According to r2SCAN0, monoclinic HgCd2S3 (space group Cc) has a calculated band gap Eg of 2.46 eV.

At the r2SCAN+rVV10 level, orthorhombic MoS3 (molybdenum trisulfide) (space group Pnma) (under biaxial strain of +1.2% in the (001) plane) shows a calculated band gap Eg of 0.89 eV.

At the r2SCAN level, GeAs2S2Te2 (space group Imm2) shows a calculated band gap Eg of 0.00 eV.

At the PBEsol level, hexagonal Nb2SrBa3O9 (space group P63/mmc) (under biaxial strain of +3% in the (0001) plane) shows a calculated band gap Eg of 3.30 eV.